Simulation summary

With r2SCAN+D3(BJ), we obtain for the Cu_Ti defect in monoclinic TiZrTe₄ (P2/m, monoclinic) (sublattice concentration 1/4) a substitution energy of 3.48 eV. Calculations on Ga substituting for Pb (next to 3 S and 3 Te) in Pb7S2Te5 (P-1) (1 in 14) with DFT-r2SCAN (remark: doubtful: the cells may differ in a second way, such as a distortion that only some of them made, so their differences needn't come from the stated change) yield a substitution energy of 1.13 eV. Calculations on the I_Te defect (site 5 of 6) in orthorhombic Zn₅Cd₃Te₈ (Pmm2, orthorhombic) (sublattice concentration 1/16) with DFT-PBEsol (remark: doubtful) yield a substitution energy of 0.59 eV. With PET-OMAD-S (machine-learned potential), we obtain for the In_Al defect in tetragonal Al₂Zn₂Y (I4/mmm, tetragonal) (sublattice concentration 1/10) a substitution energy of 0.29 eV. With DFT-HSE06, we obtain for the Ca_Ta defect in hexagonal TaB₂ (sublattice concentration 1/24) a substitution energy of 0.65 eV. Calculations on the Ag_Cu defect in hexagonal Al₃Cu₂La (P6/mmm, hexagonal) (sublattice concentration 1/18) with DFT-PBEsol yield a substitution energy of 0.19 eV. Calculations on the Hf_Zr defect (next to 6 Cu and 6 P) in trigonal Cu₂Fe₂Zr₃P₄ (P3̄m1, trigonal) (sublattice concentration 1/9) with DFT-PBEsol yield a substitution energy of 0.39 eV. Calculations on the Cd_In defect (site 1 of 2) in tetragonal In₃Pd₁₂Pt (P4/mmm, tetragonal) (sublattice concentration 1/6) with r2SCAN+SOC (remark: doubtful: it includes the strain energy of another functional's geometry) yield a substitution energy of 0.79 eV. Calculations on the Al_Ga defect in orthorhombic GaIn₃As₄ (Amm2, orthorhombic) (sublattice concentration 1/4) with PET-OMat-S (machine-learned potential) yield a substitution energy of -0.30 eV. Calculations on F substituting for O in Na2TlPO4 (I-42m) (1 in 16) with DFT-PBEsol yield a substitution energy of 1.59 eV. With r2SCAN+rVV10, we obtain for the Pb_Sn defect in orthorhombic SnCdCu₂S₂Se₂ (Fmm2, orthorhombic) (sublattice concentration 1/4) a substitution energy of 0.74 eV. With DFT-PBEsol, we obtain for vanadium at the titanium position in hexagonal ZnTi₂N (P6₃/mmc, hexagonal) (sublattice concentration 1/16) a substitution energy of 0.71 eV. Calculations on the Bi_Ti defect in rhombohedral TiAg₃F₇ (R3m, rhombohedral) (sublattice concentration 1/4) with DFT-r2SCAN yield a substitution energy of 7.09 eV. Calculations on the Ge_Sb defect (site 6 of 6) in monoclinic Al₅InSb₆ (Pm, monoclinic) (sublattice concentration 1/12) with DFT (LDA) yield a substitution energy of 0.93 eV. With DFT-r2SCAN, we obtain for the Ge_Al defect (next to 3 Ni and 3 Pd) in trigonal Al₂Ni₃PdZr₂ (P3m1, trigonal) (sublattice concentration 1/8) a substitution energy of 0.07 eV. Calculations on the Li_Bi defect in anti-ThCr2Si2-type BiLa₂O₂ (sublattice concentration 1/5) with DFT-HSE06 yield a substitution energy of 1.16 eV.